Calculated properties

| crystal | system | functional | remark | r(W-F) at the TS, bond formed [Å] | W-F distance at the transition state, a bond that the reaction breaks, shorter of two [Å] | W-F distance at the transition state, a bond that the reaction breaks, longer of two [Å] | lower bound on the imaginary frequency of the transition state [1/cm] |
|---|---|---|---|---|---|---|---|
| W(110) bearing 8.0 terrace F per nm² | etch step *WOF + *F → WOF2(g) (the W is an adatom, and takes F from the terrace), 1.13 nm² cell | r2SCAN+rVV10 | other bonds change too; the saddle may be that of another motion | 2.14 | 2.19 | 3.76 | 69 |